At the rev-vdW-DF2 level, cyclo[C(CHCH)CHCHCHCHCH] adsorbed on Ru(10-15) shows a d(C_ads–Ru_surf), shortest of 2.07 Å and a longest carbon-carbon bond length in the adsorbate of 1.46 Å.